Calculated properties

We ran HSE06 on r2SCAN+rVV10 geometries on tetragonal (P42/nmc) ZrO2 with La on 12.5% of the cation sites and Nb on 12.5% of the cation sites (stress-free, one quasi-random Zr24La4Nb4O64 cell) (remark: the same calculation in r2SCAN+rVV10 missed its lab check; the polar phase is strongly distorted) and found that its ΔE relative to the polar Pca2_1 phase is -33.6 meV per formula unit.

When a titanium-for-zirconium substitution (Ti_Zr) in HZO in P-1 (alloy with an ordered atomic arrangement) is calculated with DFT-HSE06 (remark: less sure for a partly filled d or f shell; the host's gap may be too narrow; this method missed its lab check), the acceptor ionization energy (−/0) is 3.75 eV and the (−/0) thermodynamic transition level below the conduction band edge is 1.70 eV.

When polar orthorhombic (Pca21) Hf0.5Zr0.5O2 with Ga on 6.25% of the cation sites and compensating vacancies on 1.56% of the O sites (clamped to the polar phase's (111) plane at +3% biaxial strain, in its own lowest orientation, one quasi-random Hf15Zr15Ga2O63 cell) is calculated with r2SCAN+rVV10 (remark: the best-oriented polar phase is strongly distorted), the unit-cell volume per cation site is 34.16 Å³ and the (σxx + σyy)/2 with z along the plane normal, tensile positive is 6.4 GPa.

When 1,2,4-triazole adsorbed on Si(100)-(2×1), with one OH and one H on each dimer, and every OH on the same side of the row (associative (non-dissociative) adsorption at 0.85 nm⁻²) is calculated with RPBE-D3//r2SCAN+rVV10 (remark: not checked against measurements), the Ead (negative values indicate attraction to the surface) is -0.76 eV.

When the gas-phase protolysis WOCl4 + N2H4 → WO(NH2NH)Cl3 + HCl is calculated with transition-state theory with Eckart tunneling on ωB97M-V//ωB97X-D3(BJ) (remark: this method missed its lab check on rates; overstated, as the saddle lies below the reactants), the log₁₀ reaction probability per collision (100 °C, high-pressure limit) is -3.5, the log₁₀ reaction probability per collision (200 °C, high-pressure limit) is -3.9, the log₁₀ reaction probability per collision (300 °C, high-pressure limit) is -4.2 and the log₁₀ reaction probability per collision (400 °C, high-pressure limit) is -4.3.

When the aqueous cleavage of the In-As bond of In(OH)2(H2O)-AsH2 (a cluster model of InAs) by HF (3 further explicit waters, etchant at 1 mol/L, an alternative to the lowest path found, a path on which the metal first binds the new group) is calculated with r2SCAN-D4/SMD//B3LYP-D4 (remark: this method missed its lab check; the metal has fewer neighbors than in many solids, so may react far more easily than its film; the metal may hold too few waters; ωB97M-V's barriers on metals are below measured ones), the overall free-energy barrier ΔG‡ (25 °C, largest climb from the reactants or any earlier minimum) is 92.1 kJ/mol.

We ran PBEsol ΔSCF on r2SCAN+rVV10 geometries on a C atom (in C6H15O3Si; bonded to 3 H and C; 2.7 Å above the adsorbate-free surface's top heavy atom) of reacted Si(OEt)4 (split into C6H15O3Si (on Ir and O) and C2H5O (on Ir)) on Ir(111) surface with a 1/4 ML (2×2) oxygen overlayer in fcc hollow sites (0.98 nm⁻² coverage) (remark: its lab check passed, but had no case like this; other products may be lower) and found that its C 1s BE (vs. EF, one-point calibration to experiment) is 284.17 eV.

When NH2/NH-bearing a-Si3N4 in a rearranged geometry after 0.9 NH2 → Br substitutions per nm² (in-plane supercell area: 1.16 nm2) is calculated with r2SCAN+rVV10 (remark: one patch of a glass that a learned potential made), the energy of the highest occupied electronic state in the slab's upper half, with the vacuum level at zero is -5.40 eV and the E_LUMO − E_vac for the upper half of the slab is -1.10 eV.

We ran ωB97M-V/SMD//B3LYP-D4 on OH⁻ attack in water that cleaves the Si–O bond of SiF3-OGe(OH)3 (a molecular model of SiGe oxide) (plus 3 explicit H2O, etchant conc. 1 M, proceeding associatively) (remark: this method missed its lab check) and found that its overall free-energy barrier ΔG‡ (25 °C, largest climb from the reactants or any earlier minimum) is 62.8 kJ/mol and its base-10 logarithm of the per-bond Eyring rate in s⁻¹ at 25 °C and an etchant concentration of 1 mol L⁻¹ is 1.8.

We ran r2SCAN on r2SCAN+rVV10 geometries on the adsorbed product of the step Ti(NMe2)4 → Ti(NMe2)3* + NMe2* on bare Mo(110) (coverage 0.89 per nm²) (remark: the product may have lower forms) and found that its adsorbate-modified work function is 2.99 eV.

We ran r2SCAN+rVV10 on the reaction H2(g) + Cl* → H* + HCl(g) (exchange with a surface group; the two bonds swap partners) at a surface Si atom on otherwise H-terminated 4H-SiC(0001) (H adsorbed on a neighbouring Si atom, 0.98 nm² slab cell) and found that its ΔZPE‡ (transition state minus adsorbed state) is 0.06 eV, its ZPE correction to the transition state energy, referenced to the separated reactants is 0.09 eV, its ΔZPE_ads before reaction is 0.03 eV and its zero-point correction to ΔE_rxn, from the separated reactants to the separated products is 0.10 eV.

When the reaction OH* + BuNH2 → C4H10N* + H2O (BuNH2 = butylamine) on OH-terminated amorphous SiO2 (4.1 OH nm⁻²) (1.45 nm² periodic slab model) is calculated with ωB97M-V//r2SCAN+rVV10 (remark: r2SCAN+rVV10 missed its lab check on barriers; a lower path may exist; one patch of a glass that a learned potential made; the slab has a lower form), the barrier height measured from the adsorbed state is 1.69 eV and the TS energy relative to separated reactants is 0.46 eV.

When the reaction [C2F3O2]* + Ru(tmm)(CO)3 → [C2F3O2]Ru(tmm)(CO)2* + CO (Ru(tmm)(CO)3 = tricarbonyl(trimethylenemethane)ruthenium) at a full inhibitor layer of CF3COOH (bound by CF3COOH → C2O2F3* + ½ H2; 6.3 per nm²) on bare Ru(0001) (1.57 nm² cell, gas at 10 Pa) is calculated with transition-state theory on rev-vdW-DF2//r2SCAN+rVV10 (remark: not checked against measurements; a higher saddle may lie on the way; a spectator ligand has slipped on or left its metal; with estimated vibrations), the Arrhenius activation energy referenced to the adsorbed state at 250 °C is 3.23 eV, the common logarithm of the forward reaction rate coefficient (per second, from the adsorbed state) at 250 °C is -18.6, the log kb (base 10, backward reaction, s⁻¹) at 250 °C is 7.1 and the log10 of the reactive sticking coefficient at 250 °C is -34.7.

We ran detailed balance with unit sticking on RPBE//rev-vdW-DF2 on HF/RuAl(100) (Al-terminated) (remark: the same calculation in rev-vdW-DF2 missed its lab check on binding energies; some starts fell apart, so it may be short-lived) and found that its log₁₀ of the desorption rate coefficient in s⁻¹ at 200 °C is 12.6, its log₁₀ of the desorption rate coefficient in s⁻¹ at 300 °C is 12.8 and its log₁₀ of the desorption rate coefficient in s⁻¹ at 400 °C is 12.9.

We ran DFT-r2SCAN on interstitial silicon (Si_i) in tantalum disilicide in P6222 (remark: not checked against measurements) and found that its effective formation energy at 300 °C and exact stoichiometry is 4.09 eV.

We ran DFT-r2SCAN on titanium disilicide in Fddd (C54 crystal, b axis shortest and c longest, stretched parallel to [100], all but the axial stress relaxed) and found that its volume change at 1% tensile strain is 0.9 %, its volume change at 2.5% tensile strain is 2.3 %, its volume change at 5% tensile strain is 4.6 %, its volume change at 7.5% tensile strain is 6.8 %, its volume change at 8.8% tensile strain is 7.9 % and its volume change at 10% tensile strain is 9.0 %.

When wurtzite AlN with 4.17% B on the cation sublattice ((0001) film, +3% biaxial strain, Al46B2N48 SQS cell, homogeneous polarization switching via the h-BN-like structure) is calculated with HSE06 on r2SCAN+rVV10 geometries, the calculated band-gap energy (at the transition state) is 4.6 eV.

We ran RPBE ΔSCF on r2SCAN+rVV10 geometries on a surface Ni atom (bonded to 4 Si, and to Mo of the adsorbate; 0.1 Å above the adsorbate-free surface's top heavy atom) beside reacted Mo(CO)6 (split into C5MoO5 (on Ni and Si) and CO (on Ni)) on pristine (010) facet of Pnma NiSi (smallest lattice constant b) (0.89 nm⁻² coverage) (remark: its lab check passed, but had no case like this; the thin slab distorts; the surface is metastable, as it has a lower form; its calibration, in a metal, may not carry over; other products may be lower) and found that its Ni 2p3/2 BE (vs. EF, one-point calibration to experiment) is 852.90 eV.

We ran DFT-r2SCAN on an O atom (bonded to 3 In and 1 Ga; 2.85 Å from the defect) at an O vacancy holding two H (charge +2; as one H on metal and a hydroxyl; the missing O was bonded to 1 In and 2 Ga; nearest metals Ga at 1.6 Å, In at 2.1 Å, Ga at 2.7 Å, Ga at 3.0 Å and In at 3.2 Å) in a-InGaO (In:Ga = 1:1) (remark: not checked against measurements; a learned potential made the glass; without the cell's charged background, about 0.2 eV higher per unit of positive charge; with the core hole its sign may differ) and found that its ΔEB(O 1s, initial state) with respect to the pristine-film O average is 0.50 eV and its initial-state O 1s core-level binding energy shift relative to the same atom in the defect-free structure is 0.11 eV.

When the reaction Hf-N + NH3 → Hf-NH2 + H-N of one molecule with one Hf-N bond in glassy Hf2Si2O5N2 (single site chosen for low TS energy, bond length: 2.06 Å, attacked Hf coordination: 3 O + 2 N, leaving N coordination: 4 Hf, angles to the bond at that N: 94°, 103°, 136°) is calculated with rev-vdW-DF2 on r2SCAN+rVV10 geometries (remark: barely checked against measurements; a learned potential made the glass; other bonds change too; probably about 0.2 eV too low, to judge by coupled cluster on molecules; the search is unsure in glasses with a metal; the attacked bond doesn't fully break), the TS energy (relative to the isolated molecule and bare glass) is 0.17 eV and the ΔE‡ relative to the molecule's lowest minimum beside the bond is 1.42 eV.

We ran DFT-r2SCAN on H_i near the m-ZrO2(001)/a-SiO2 interface (distance to interface 1 = 6.3 Å, in a-SiO2, CN(O) = 1 at q = +1, CN(Si) = 1 at q = -1) (remark: one site in one model; a metastable level in HSE06; the same calculation in HSE06 missed its lab check) and found that its trap energy above the monoclinic ZrO2 valence band, +1/0 transition is 3.77 eV.

When O interstitial in 1:1:4 (In:Ga:Zn) amorphous In-Ga-Zn oxide (at a site where it rests at charge 0 as a peroxide ion, with O bonded to Ga at 1.87 Å, Zn at 2.01 Å, and O bonded to In at 2.10 Å, Ga at 2.16 Å, Fermi level at the conduction band minimum, against ½O2) is calculated with HISS (remark: a learned potential made the glass; not checked against measurements, and a related check on crystals missed; one site in one model; includes a lasting rearrangement of the glass), the defect formation energy E^f[X^q] for q = 0 is 1.29 eV and the defect formation energy E^f[X^q] for q = -2 is -2.73 eV.

We ran r2SCAN-D4/SMD//B3LYP-D4 with 12 explicit outer waters on the aqueous-phase substitution reaction [Au(H2O)2]⁺ + C2H3N3 → [Au(C2H3N3)(H2O)]⁺ + H2O (ligand, in any protonation state: 1,2,4-triazole) (remark: the same calculation in ωB97M-V/SMD missed its lab check; the method's mean absolute error on like measurements is 1.9 log units) and found that its log K for binding at 25 °C is 7.6.

When a Ga atom (neighbours O at 1.86, 1.87, 1.94 and 1.96 Å; H at 1.67 Å; nearest metal Ga at 3.07 Å; 1.67 Å from the defect) at interstitial H (charge -1; as H on metal; nearest metals Ga at 1.7 Å, In at 1.8 Å, Zn at 2.7 Å, In at 3.2 Å and In at 3.3 Å) in amorphous phase of In-Ga-Zn-O with 3:1:1 cation stoichiometry is calculated with HSE06 ΔSCF on r2SCAN geometries (remark: not checked against measurements; a learned potential made the glass; usually not the lowest form at this charge; without the cell's charged background, about 0.2 eV higher per unit of positive charge), the ΔEB(Ga 2p) with respect to the pristine-film Ga average is -0.36 eV.

When polar orthorhombic (Pca21) ZrO2 with Ca on 3.12% of the cation sites and compensating vacancies on 1.56% of the O sites (clamped to the polar phase's (001) plane at -3% biaxial strain, in its own lowest orientation, one quasi-random Zr31CaO63 cell) is calculated with r2SCAN+rVV10, the mean net Bader charge of Ca is 1.57 e, the mean net Bader charge of Zr is 2.68 e and the mean net Bader charge of O is -1.34 e.

We ran HSE06 on r2SCAN geometries on an In atom (bonded to 6 O; to 5 O without the defect; 2.71 Å from the defect) at interstitial H (charge -1; as a hydroxyl; nearest metals In at 2.7 Å, In at 2.9 Å, In at 2.9 Å, In at 3.0 Å and In at 3.2 Å) in non-crystalline In2O3 (remark: such values missed their lab check, which had only other elements; a learned potential made the glass; the structure isn't a minimum in HSE06; it may ionize in a larger cell; metals trap two of the electrons, and in HSE06 such forms are almost never as stable as charge +1; includes a lasting rearrangement of the glass) and found that its ¹¹⁵In NMR quadrupolar coupling parameter C_Q is 155 MHz.

We ran r2SCAN+rVV10 on a freestanding (10-10)-oriented film of wurtzite GaN (P63mc, 6 cation layers thick) (+2% equibiaxial strain, adsorbate-free) (remark: not checked against measurements; the k-mesh can miss a band edge) and found that its electron affinity (EA) based on the bulk conduction band edge, averaged over the top and bottom surfaces is 4.00 eV.

We ran LAK on r2SCAN geometries on a Zn atom (bonded to 4 O at 1.95 to 2.00 Å) (the lower in coupling of 2 such) in a-InZnO (In:Zn = 1:2) (undefected host, quenched structure no. 1) (remark: such values missed their lab check; a learned potential made the glass) and found that its electric quadrupole interaction constant C_Q(⁶⁷Zn) is -13.5 MHz.

When an isolated pair of neutral Ga and Br atoms (lowest electronic state found, head-on collision, by centre-of-mass energy) is calculated with scalar-relativistic Hartree-Fock (remark: not checked against measurements), the closest-approach distance at 1000 eV is 0.596 Å and the closest-approach distance at 3000 eV is 0.4143 Å.

We ran r2SCAN+rVV10 on bis(acetylacetonato)dioxomolybdenum adsorbed on amorphous Ta2O5 with 4.7 OH per nm² (1.27 nm² cell) (remark: one patch of a glass that a learned potential made; the slab has a lower form) and found that its closest O···Ta contact, O of the molecule to Ta of the surface is 2.17 Å, its closest O···H contact, O of the molecule to H of the surface is 2.09 Å, its max. Δd/d0 of the molecule's Mo-O bonds on adsorption is 3 % and its Bader charge of the adsorbate is 0.09 e.

We ran r2SCAN+rVV10 on Be-doped wurtzite Al0.67Sc0.33N with 12.5% cation substitution and compensating N vacancies on 4.17% of N sites (stress-free, single Al26Sc16Be6N46 special quasirandom structure, collective polarization reversal through the hexagonal-BN-like intermediate) (remark: this method missed its lab check; real films switch at far lower fields) and found that its intrinsic coercive field for forward switching, from the steepest slope of the energy path is 13.6 MV/cm and its backward intrinsic coercive field (maximum-slope estimate from the switching path) is 13.0 MV/cm.

We ran optB88-vdW//r2SCAN+rVV10 on the reaction Hf(NMe2)4 → C8H23HfN4* + H* (by C-H scission; Hf(NMe2)4 = tetrakis(dimethylamido)hafnium) at a full inhibitor layer of (diethylamino)trimethylsilane (bound by SiMe3(NEt2) → SiC7H18N* + ½ H2; 2.0 per nm²) on bare tungsten(110) (1.48 nm² periodic slab model) (remark: not checked against measurements; an unconfirmed saddle; the inhibitors move aside, over an unknown barrier) and found that its TS energy relative to separated reactants is 0.44 eV and its ΔETS = ETS(with inhibitor) − ETS(without inhibitor), best site on each surface is 3.36 eV.